Simulation summary

| formula | functional | remark | standard deviation over sites of the reaction energy per H of filling the vacancy from H2 gas (charge 0 when empty and 0 when filled, Fermi level at the conduction band minimum) [eV] | standard deviation over sites of the reaction energy per H of filling the vacancy from H2 gas (charge +2 when empty and 0 when filled, Fermi level at the conduction band minimum) [eV] |
|---|---|---|---|---|
| an O vacancy holding two H in amorphous In-Ga-Zn oxide (In:Ga:Zn = 10:1:1) | HISS | a learned potential made the glass; not checked against measurements | 0.29 | 0.35 |